Calculated properties

HSE06+D3(BJ) run on interstitial H near the interface of amorphous HfO2 on monolayer WSe2, 0.4 Å into the monolayer WSe2 from interface 2, bonded to 1 O at charge +1, bonded to 2 Hf at charge -1 (remark: one site in one model; one charge is only metastable; its depth differs with its charge; this method missed its lab check) finished: ε(+1/-1) − E_VBM (monolayer WSe₂) = 1.82 eV, (+1/-1) defect level below E_C of 1L WSe₂ = -0.07 eV, (+1/-1) charge transition level above the a-HfO₂ VBM = 4.11 eV, thermodynamic transition level (+1/-1), energy below the conduction band minimum of amorphous HfO₂ = 1.45 eV
HSE06+D3(BJ) run on a W vacancy near the interface of amorphous Al2O3 on monolayer WSe2, 3.2 Å into the monolayer WSe2 from interface 2, at a site bonded to 6 Se (remark: one site in one model; one charge is only metastable; this method missed its lab check) finished: ε(+1/0) − E_VBM (monolayer WSe₂) = -0.12 eV, (+1/0) defect level below E_C of 1L WSe₂ = 1.87 eV, (+1/0) charge transition level above the a-Al₂O₃ VBM = 2.07 eV, thermodynamic transition level (+1/0), energy below the conduction band minimum of amorphous Al₂O₃ = 3.37 eV